Computed values

LaFe intermetallic (R3̄m); r²SCAN (remark: doubtful: it relaxed to a cell whose proportions differ from the given one's by over 8%); electronic DOS in a window of about ±0.2 eV centered on the Fermi energy 1.048 states/eV per atom; avg. Fermi velocity v_F 2.290 10⁵ m/s; DOS spin polarization near E_F -36.25 %; G_H 10.94 GPa; E_Hill 27.59 GPa; elastic constant C11 45.15 GPa
titanium rhodium nitride Ti₂RhN (R3̄m), (112̄0) surface, slab thickness = 8.7 Å; GGA-PBEsol; electronic DOS in a window of about ±0.2 eV centered on the Fermi energy 0.833 states/eV per atom
Ag₉Cu intermetallic (P4/m), (110) surface, slab thickness = 13.5 Å; SCAN+rVV10; electronic DOS in a window of about ±0.2 eV centered on the Fermi energy 0.277 states/eV per atom
manganese silicide MnSi₂, slab cut parallel to the (001) plane, thickness t ≈ 15 Å; HSEsol; electronic DOS in a window of about ±0.2 eV centered on the Fermi energy 0.218 states/eV per atom; DOS spin polarization near E_F -38.52 %; maximum site-projected spin moment 2.773 μ_B